crystal	space group	system	method	result
cubic Sr2Ca6IrPd	Fm-3m	neutral missing Sr atom (VSr), 30-atom cell, from the pure elements	r²SCAN	formation enthalpy 0.74 eV
(100)-oriented orthorhombic Ti5Pd surface	Cmmm	4.4 Å film	GGA-PBEsol	surface formation energy 1.95 J m⁻²
(100)-oriented tetragonal HfZrTa2Si2 surface	I4mm	3.8 Å film	HSE	calculated band-gap energy 0.00 eV
tetragonal Ni8In	I4/mmm	-	BEEF-vdW	net magnetic moment μ 0.34 μB per atom